First-principles data

Calculations on Au5/W(110) (minimum-energy surface-parallel geometry) with r2SCAN+rVV10 yield a shortest Au-Au bond length in the cluster of 2.86 Å, a min. distance to a surface tungsten atom of 2.66 Å, a cluster charge by Bader (QTAIM) partitioning of -2.48 e, a total Hirshfeld spin moment of the cluster of 0.0 Bohr magnetons and a binding energy of the cluster to the surface, relative to the free cluster in the same frozen geometry (positive if bound) of 14.31 eV.
With r2SCAN+rVV10, we obtain for an O atom (bonded to 2 H, and to Si of the surface) of intact adsorbed H2O on clean Si(100)-p(2×2) with buckled dimers (areal coverage of 0.85 per square nanometer) a length of the shortest oxygen–hydrogen bond of 0.97 Å, a largest bonded O–H distance of 0.98 Å, an O–Si bond length to the surface of 1.96 Å and a height z (z = 0 at the top heavy atom of the adsorbate-free surface) of 1.3 Å.
With HSE06 on r2SCAN geometries, we obtain for a Zn atom (bonded to 4 O; 2.85 Å from the defect) at an O vacancy holding one H (charge +1; as H on metal; the missing O was bonded to 2 In and 1 Ga; nearest metals Ga at 1.9 Å, In at 2.3 Å, In at 2.6 Å, Zn at 2.8 Å and In at 3.1 Å) in amorphous InGaZnO4 (cooled at 270 K/ps) (remark: such values missed their lab check; a learned potential made the glass) an electric quadrupole interaction constant C_Q(⁶⁷Zn) of 24.4 MHz.
Calculations on the gas-phase dissociative electron attachment e⁻ + SnMeCl3 → SnCl3⁻ + CH3 with CCSD(T)//ωB97X-D3(BJ) (remark: not checked against measurements) yield a thermochemical reaction threshold ΔE(0 K) of -1.17 eV.
With r2SCAN+rVV10, we obtain for the reaction O-H* + TaCl5 → O-TaCl4* + HCl (first ligand exchange) on hydroxylated α-Al2O3(0001) surface (15.3 bridging OH nm⁻²) (1.37 nm² simulation cell) a zero-point correction to the activation barrier (from an intermediate) of -0.10 eV, a ZPE correction to the transition state energy, referenced to the separated reactants of -0.12 eV, a zero-point vibrational contribution to ΔE_ads in the pre-reaction state of -0.02 eV and a zero-point correction to ΔE_rxn, from the separated reactants to the separated products of -0.15 eV.
Calculations on the band of the bend of OH bonded to Si (mixed with the Si-O stretch of OH bonded to Si; the lower in wavenumber of 2 such; 2 modes per cell) at the reacting site before the step O-H* + O-HfCl3* → (O)2HfCl2* + HCl (earlier: HfCl4 binds at O-H and loses Cl as HCl) on a-SiO2 with 4.1 surface OH sites per nm² (slab model with a cell area of 1.5 nm²) with r2SCAN+rVV10 (remark: such values missed their lab check in r2SCAN+rVV10; one small patch, and a learned potential made the glass) yield a ν̃_harm of the band's lowest-wavenumber component of 871 cm-1 and a highest harmonic frequency in the band of 878 cm-1.
Calculations on O interstitial in amorphous In-Zn-O (In:Zn = 1:5) (at a site where it rests at charge 0 as a peroxide ion, with O bonded to In at 2.16 Å, In at 2.21 Å, and O bonded to Zn at 1.97 Å, Zn at 2.00 Å, Fermi level at the conduction band minimum, against ½O2) with HISS (remark: a learned potential made the glass; not checked against measurements, and a related check on crystals missed; a single hole may be bound too weakly; one site in one model; a lower form of another sort isn't counted) yield an E_f (q = -1) of -0.41 eV.
With rev-vdW-DF2, we obtain for Ru(Me-amd) adsorbed on Ru(10-15) (Me-amd: N,N'-dimethylacetamidinate) (remark: this method missed its lab check) an E_f (vs. Ru(s), CH4(g), NH3(g), H2(g)) of 2.50 eV.